compound, symmetry, case, functional, remark, result
"Si0.5Ge0.5(100)-(2×1), with one F on each dimer atom", -, "etch step F2(g) → F (on a further Ge and a further Si) + F (on the site's neighbour Si), with the surface's Ge-Si parted (the first reaction of F2 near the Ge-Si back bond of (*Ge)(*Si)(*SiF)GeF), at a site with one Ge that starts bonded to F at 1.75, Si at 2.40, Si at 2.47 and Ge at 2.44 Å, 1.22 nm² cell", r2SCAN+rVV10, one random arrangement of the alloy; the saddle may be that of another motion, "change in the cell's outward dipole (at the transition state, from the surface before the step) 0.06 e Å; Hirshfeld charge of the reacting Ge atom (at the transition state) 0.19 e"
hydrogen-passivated Ge(100)-2×1 surface with a single H on every dimer atom, -, "Cl atom (in Cl5Si2; bonded to Si; one of 5 alike) of the adsorbed product of the step Ge-H* + Si2Cl6 → Ge-Si(SiCl3)Cl2* + HCl (SiCl3 = trichlorosilyl), coverage 0.78 per nm²", PBEsol ΔSCF on r2SCAN+rVV10 geometries, not checked against measurements; the product may have lower forms, core-level Cl 2p3/2 binding-energy shift (relative to Cl bonded to Si in gaseous Si2Cl6) -1.62 eV
an As vacancy with added N near the interface of Al2O3 on Ga-terminated GaAs(001), -, "1.7 Å into the GaAs from interface 1, the upper cation-terminated (001) face of GaAs against Al2O3", HSE06, one site in one model; includes a wider rearrangement of the stack; not checked against measurements, binding energy (positive if bound) relative to a free N atom (charge -1 before and after) 5.49 eV
surface reaction SiH₂I₂(a) → SiH₂I(a) + I(a) on the Si termination of NiSi₂(111) in the presence of 15.6 preadsorbed Si atoms per nm², -, 1.15 nm² cell, rev-vdW-DF2, this method missed its lab check on clean surfaces' barriers, "activation barrier from the adsorbed reactant 0.37 eV; energy of the transition state relative to the gas-phase reactant -0.12 eV; energy of the transition state less that on the clean surface, both relative to the gas 0.18 eV"
a-SiO₂/ML-MoS₂, -, Si atom (bonded to 3 O at 1.65 to 1.66 Å and 1 Si at 2.42 Å; 1.4 Å from the defect's centre; 3.3 Å into the amorphous SiO2 from the interface) at an O vacancy (charge 0; 2.7 Å into the amorphous SiO2 from the interface) in a stack, r2SCAN ΔSCF on HSE06+D3(BJ) geometries, atoms' shifts narrowly missed their lab check; one small model of the interface; the frozen core made Si's shifts 12% too large in test molecules, core-level Si 2p binding-energy shift (relative to the mean line inside the amorphous SiO2 without the defect) -0.76 eV
distorted form of the adsorbate-free c-TaN(100) surface, -, "C atom (bonded to H, 2 C and Mg; one of 4 alike) of intact adsorbed MgCp2, coverage 0.65 per nm²", r2SCAN ΔSCF on r2SCAN+rVV10 geometries, "not checked against measurements; the thin slab distorts; the surface is metastable, as it has a lower form; partly dissociated, with a bond stretched by over 18%; the slab is probably too thin, so it may be 0.4 eV off", "core-level C 1s binding-energy shift (relative to C bonded to H, 2 C and Mg in gaseous MgCp2, after adding the adsorbate-free surface's work function) -1.46 eV; initial-state part of the C 1s shift (relative to C bonded to H, 2 C and Mg in gaseous MgCp2, after adding the adsorbate-free surface's work function) 0.64 eV; final-state (screening) part of the C 1s shift (relative to C bonded to H, 2 C and Mg in gaseous MgCp2, after adding the adsorbate-free surface's work function) -2.10 eV"
reaction HfH(NH2)(Cp)* → Hf(NH2)(Cp)* + H* on Hf/N-terminated HfN(100), -, -, rev-vdW-DF2, this method missed its lab check, activation barrier from the adsorbed reactant 1.02 eV
corundum (Al₂O₃), -, "F_{O}–Hf_{Al} center, charge +1, spin 1/2, about C1 symmetry, nucleus: Al with 5 O at 1.77 to 2.03 Å, 2.8 Å from the atom with the most spin", PBEsol on HSE06 geometries, "the sign means little, as η is near 1", quadrupole coupling eQVzz/h of ²⁷Al 5.82 MHz
shorted capacitor of wurtzite Al₀.₆₇Sc₀.₃₃N (0001) on Mo(110) and under Al(111), -, "8 cation planes thick, ordered alloy with zigzag chains of the rarer cation, bcc Mo and fcc Al strained to fit the film, abrupt single-domain model, at the bottom electrode", PBEsol on r2SCAN+rVV10 geometries, the same calculation in r2SCAN+rVV10 missed its lab check; an electrode reconstructed; includes any change in the interface's bonding, change in the electron barrier on polarization switching (pointing away from the electrode minus toward it) -0.41 eV
reaction Ir(acac)(CO)2* + H* → Ir(CO)2* + Hacac* on Ir(211) precovered with 5.5 H per nm², -, "1.82 nm² cell, Hacac: acetylacetone (enol), acac: acetylacetonate", harmonic transition-state theory on RPBE//rev-vdW-DF2, "an adsorbed state may be short-lived; the barrier may be too low, as DFT didn't follow the whole path; DFT didn't follow the whole path; may be too fast, as any rise to the separated fragments isn't counted", "log10 of the forward rate constant in s⁻¹ (200 °C, per site at unit coverages) 4.2; log10 of the forward rate constant in s⁻¹ (300 °C, per site at unit coverages) 5.8; log10 of the forward rate constant in s⁻¹ (400 °C, per site at unit coverages) 6.9"
Ta(CH₃)₃Cl₂* + H* → Ta(CH₃)₃Cl* + HCl* step on Al-terminated Al₃Ta(110) bearing a H precoverage of 17.2 atoms per nm², -, 1.4 nm² cell, RPBE//rev-vdW-DF2, "the surface itself rearranges; the layer rearranges into a higher form than its reference, and a lower one may exist; the barrier may be too high, as the path starts above the reactants' lowest state; the search may have missed a lower arrangement of the layer; may include a further rebuilding of the surface; the path's real top is probably higher; a lower path may have been missed; only an estimate, as no saddle converged", activation barrier from the separately adsorbed reactants 3.31 eV
clean Co(0001), -, "surface Co atom (bonded to H and 9 Co, and to N of the adsorbate; 0.2 Å above the adsorbate-free surface's top heavy atom) beside the adsorbed product of the step NH3 → NH2* + H* (NH3 dissociates at a bond to H), coverage 1.19 per nm²", PBEsol ΔSCF on r2SCAN+rVV10 geometries, "its calibration, in a metal, may not carry over; the product may have lower forms; about the mean of a spin-split line", "core-level Co 2p3/2 binding energy (from the Fermi level, calibrated to one measured line) 778.26 eV"
amorphous 1:3:6 indium-gallium-zinc oxide, -, "Ga atom (bonded to 4 O; 3.60 Å from the defect) at an O vacancy (charge 0; the missing O was bonded to 1 Ga and 3 Zn; nearest metals Ga at 1.6 Å, Zn at 1.6 Å, Zn at 2.1 Å, Zn at 2.4 Å and Ga at 3.4 Å)", HSE06 on r2SCAN geometries, such values missed their lab check; a learned potential made the glass, quadrupole coupling C_Q of ⁷¹Ga 18.3 MHz
cubic Y₂O₃, #206, "Al_{Y}–N_{O} center, charge +2, spin 1/2, on the Y site with 6 O at a mean 2.28 Å, about C1 symmetry, nucleus: Al with 3 O at 1.78 to 1.81 Å and 1 N at 1.92 Å, part of the defect, 1.92 Å from the atom with the most spin", r2SCAN on HSE06 geometries, -, net spin on the atom (in its Voronoi cell) -0.002 electrons
rutile-structured TiO₂ with Ti-site co-substitution of 1 Be and 1 W per 8-f.u. supercell, -, "lowest arrangement found, stress-free, space group P1, the ideal rutile cell's axes a ≤ b", r2SCAN+rVV10, "this method missed its lab check; the rutile cell is partly reconstructed; the cell is polar, so this may be a frozen ferroelectric's response; undoped rutile TiO2 comes out much too soft", soft-mode share of the ionic permittivity along a 0.19
elementary step AlH₂(CH₃)* → AlH(CH₃)* + H* at the Al/Ru-terminated (110) surface of RuAl, -, -, harmonic transition-state theory on RPBE//rev-vdW-DF2, -, log10 of the reaction probability per collision from the gas (300 °C) 0.0
CHOH on C₂H₅/Ru(10-15) at a precoverage of 5.9 C₂H₅/nm², -, 1.35 nm² cell, rev-vdW-DF2, "the layer rearranges into a higher form than its reference, and a lower one may exist; the layer has a lower arrangement that the search missed; the search may have missed a lower arrangement of the layer", net Bader charge on the adsorbate -0.30 e; work function change on adsorption 0.17 eV; highest harmonic wavenumber of the adsorbate 3197 cm-1
gas-phase H₂S activation by Pt(CH₃)₂ through oxidative addition to yield PtH(CH₃)₂(SH), -, -, ωB97X-D3(BJ), -, "activation entropy at 298 K and 1 bar (from separated reactants, singlet path) -145.6 J/(mol K); zero-point contribution to the activation enthalpy (from separated reactants, singlet path) 4.5 kJ/mol"
IrSi, "Pnma, orthorhombic", substitutional Bi on the Ir site, optB86b-vdW on r2SCAN geometries, not checked against measurements, solution energy (against bulk Bi and bulk Ir) 3.82 eV
shorted metal-ferroelectric-metal structure of Pca2_1 HfO₂(001) with Ti-terminated TiN(111) as top and bottom electrodes, -, "8 cation planes thick, rock-salt TiN strained to fit the film, abrupt single-domain model, polarization counted from cubic fluorite, with 1/2 O added and 1/2 H added for each outermost cation at its top interface, polarized away from the top interface, planes counted from the interface that the polarization points away from", r2SCAN+rVV10, not checked against measurements, density of states at the Fermi level in cation plane 7 0.018 per eV per cation; density of states at the Fermi level in cation plane 8 0.28 per eV per cation
β-Si₃N₄, -, "Ge_{Si}–Hf_{Si} center, net spin 0 μB at charge 0 and 1 μB at charge -1", HISS, one charge is never the lowest (negative U); the pair isn't bound at some charges; such values missed their lab check, vertical emission energy if radiative (electron capture at charge 0) 0.43 eV; vertical photoionization energy (electron release from charge -1) 2.49 eV; vertical emission energy if radiative (hole capture at charge -1) 4.13 eV; vertical photoionization energy (hole release from charge 0) 6.20 eV
O interstitial near the SiO₂/Si₃N₄ interface, -, "1.4 Å into the amorphous Si3N4 from interface 2, bonded to 2 Si at charge +2, bonded to 2 Si at charge -2, Fermi level at the VBM of amorphous Si3N4, against O2 molecules", HISS, one site in one model; its depth differs with its charge; not checked against measurements, formation energy (charge -1) 2.56 eV; formation energy (charge -2) 3.67 eV
reaction AlH(CH3)2* → AlH(CH3)* + CH3* on Al-terminated γ-TiAl(110) precovered with 3.7 CH3CH(CH3)O per nm², -, 1.37 nm² cell, harmonic transition-state theory on rev-vdW-DF2, "this method missed its lab check on clean surfaces' barriers; the layer rearranges into a higher form than its reference, and a lower one may exist; the search may have missed a lower arrangement of the layer; the barrier may be far too high, as the top wasn't joined to the reactant; no saddle, as the path falls straight to the products; further bonds break past the saddle", "log10 of the backward rate constant in s⁻¹ (300 °C, per site at unit coverages) -0.1"
OsAl, #221, "freestanding 1.12 nm (111) film, 13 atomic layers, both faces Al-terminated, 300 K, current along [1-21]", r2SCAN, not checked against measurements, ballistic conductance per width 11.3 G₀/nm; ballistic conductance per cross-sectional area 0.777 ×10¹⁵ S/m²; ratio to the bulk's ballistic conductance per area 0.569; ratio to the bulk's conductivity (at the same constant relaxation time) 0.300
reaction Al(CH3CH(CH2)CH3)(Cp)* → Al(Cp)* + CH3CH(CH2)CH3* on Al-terminated D023-ZrAl3(110), -, -, harmonic transition-state theory on optB88-vdW//rev-vdW-DF2, "the same calculation in rev-vdW-DF2 missed its lab check on barriers; no saddle, as the path falls straight to the products", "log10 of the forward rate constant in s⁻¹ (200 °C) 12.0; log10 of the forward rate constant in s⁻¹ (300 °C) 12.1; log10 of the forward rate constant in s⁻¹ (400 °C) 12.2; log10 of the backward rate constant in s⁻¹ (300 °C, per site at unit coverages) 10.9"
AlN(10-10) surface with each top-layer Al capped by one OH and each top-layer N by one H, -, "band of the symmetric C-H stretch of CH3 bonded to Si (3 modes per cell) at the reacting site after the step O-H* + SiMe3(NMe2) → O-SiMe3* + HNMe2, 0.9 nm² cell", rev-vdW-DF2, not checked against measurements; the product may have lower forms, "infrared intensity (per cell, field normal to the surface) 1.8 km/mol"
reaction Co(CO)3(NO)(g) + Si2Cl6(g) + 4 H2(g) → CoSi2(s) + 3 CO(g) + 1/2 N2(g) + 6 HCl(g) + H2O(g), -, -, RPBE//rev-vdW-DF2, "this method missed its lab check, putting depositions too far uphill", electronic reaction energy 2.99 eV; reaction free energy with each gas at 1 bar (200 °C) -0.17 eV; reaction free energy with each gas at 1 bar (300 °C) -0.82 eV; reaction free energy with each gas at 1 bar (400 °C) -1.45 eV
the second transition state in the aqueous cleavage of the Si-H bond of SiF3-H by water (helped by NH3), -, "3 further explicit waters, etchant at 1 mol/L, associative path; at this point: Si-O forms", B3LYP-D4/C-PCM, -, Si-H distance (bond to the leaving group) 1.494 Å; magnitude of the imaginary frequency 86 cm-1; Si-O distance (forming bond) 2.890 Å; angle between the forming bond and the bond to the leaving group 79 degrees
short-circuited TiN(111)/Al₀.₆₇Sc₀.₃₃N(0001)/TiN(111) capacitor with a wurtzite film and Ti-terminated electrodes, -, "8 cation planes thick, ordered alloy with zigzag chains of the rarer cation, rock-salt TiN strained to fit the film, single domain, with Mg in place of all the outermost cations at its top interface, at the top electrode", RPBE on r2SCAN+rVV10 geometries, the same calculation in r2SCAN+rVV10 missed its lab check; the electrode is strained by up to 5.6%; an interface reacted; includes any change in the interface's bonding, change in the electron barrier on polarization switching (pointing away from the electrode minus toward it) 0.39 eV
bilayer of GaSe-type GaInSe2 (Se-In-Ga-Se from the bottom) on GaSe-type GaInSe2 (Se-Ga-In-Se from the bottom) in AbbA AccA stacking, -, "sites lettered from the bottom, anions in capitals", rev-vdW-DF2, not checked against measurements; sensitive to the choice of valence shells, energy relative to AbbA BaaB stacking 72.38 meV per unit cell; interlayer spacing between the facing atomic planes 3.744 Å
"Sc- and V-codoped o-HfO₂ (Pca2₁), Sc at 6.25% and V at 6.25% of the cation sublattice", -, "stress-free, one quasi-random Hf28Sc2V2O64 cell, single domain, axis 1 the long one and 3 along the polarization as counted from fluorite", HSE06, not checked against measurements, elastic constant C11 247 GPa; elastic constant C22 377 GPa; elastic constant C33 382 GPa; elastic constant C23 122 GPa; elastic constant C13 66 GPa; elastic constant C12 97 GPa
reaction Rh(CH2CHCHCH2)(Cp)* + O* → Rh(Cp)* + CH2CHCH(CH2)O* on Rh(100), -, -, harmonic transition-state theory on RPBE//rev-vdW-DF2, "an adsorbate's ring lies on the surface, and has nearly left its metal; the saddle is only one stage's, and another may be higher; a lower path, on which other bonds change too, may exist; DFT didn't follow the whole path", "log10 of the forward rate constant in s⁻¹ (200 °C, per site at unit coverages) -12.9; log10 of the forward rate constant in s⁻¹ (300 °C, per site at unit coverages) -8.7; log10 of the forward rate constant in s⁻¹ (400 °C, per site at unit coverages) -5.7"